We ran r²SCAN+rVV10 on a 6-atom antimony nucleus on the clean TiC(100) surface (lowest flat-lying form) and found that its closest Sb···Sb contact within the cluster is 2.90 angstrom, its nearest-neighbour distance to surface C is 2.14 angstrom, its net Bader charge of the cluster is 0.94 e, its net spin magnetisation of the cluster by Hirshfeld partitioning is 0.0 μ_B and its cluster–support adhesion energy, E_adh (gas-phase cluster fixed in the adsorbed geometry as reference, positive for binding) is 11.52 eV.